Task: estimate the SOGGA result for ordered In0.125Ga0.875As (R3m) (on the lattice of InGa7P8).
Answer: calculated smallest direct gap 0.674 eV

Q: What does DFT (r2SCAN) give for Ti3MoIr2 (Cmmm) (-1% biaxial strain in the (001) plane)?
A: The mean density of states in a window of roughly ±0.2 eV centred on EF is 0.401 states/eV per atom, the energy difference ΔE with respect to the unstrained lattice is 3.496 meV per atom and the mean in-plane normal stress in the tension-positive convention is -3.452 GPa.